First-principles data

Mg3Ga (Pm-3m), (311) surface plane, 11.7 Å film
functional: LDA
work function: 3.39 eV

Mo2CSi (P-6m2), (11-20) surface plane, 8.9 Å film
functional: MS-B86bl
work function: 4.05 eV